Calculated properties

hydroxylated monoclinic HfO2(-111), with 2.3 terminal OH, 2.3 bridging OH and 2.3 H2O per nm², one impact of a neutral 50 eV Ar atom, incident along the normal, aimed at a point 0.1 Å from the highest Hf atom, on a line that passes 1.78 Å from O 1.0 Å below the top and 0.10 Å from Hf 2.1 Å below the top, slab at 0 K, depths below the host's highest atom, negative above it; r2SCAN molecular dynamics (remark: the pseudopotentials make the closest collision's repulsion too high; the total energy wasn't well conserved; one trajectory, not a mean); E_k(projectile) at t = 0.8 fs 50.03 eV; E_k(projectile) at t = 5 fs 50.04 eV; E_k(projectile) at t = 9.2 fs 49.82 eV; E_k(projectile) at t = 13.4 fs 48.53 eV; E_k(projectile) at t = 17.6 fs 40.50 eV; E_k(projectile) at t = 23.1 fs 0.87 eV
adsorbate-free TiN(100), one impact of a neutral 5 eV F atom, at normal incidence onto a 0 K slab, trajectory passing 1.08 Å from N at the top and 1.12 Å from Ti 0.2 Å lower, depths measured from the host's highest atom, positive downward, negative above; r2SCAN molecular dynamics (remark: the total energy wasn't well conserved; one trajectory, not a mean); E_k(projectile) at t = 1 fs 7.99 eV; E_k(projectile) at t = 7.9 fs 8.58 eV; E_k(projectile) at t = 14.7 fs 7.94 eV; E_k(projectile) at t = 23.2 fs 1.02 eV; E_k(projectile) at t = 26.2 fs 1.02 eV; E_k(projectile) at t = 39 fs 2.69 eV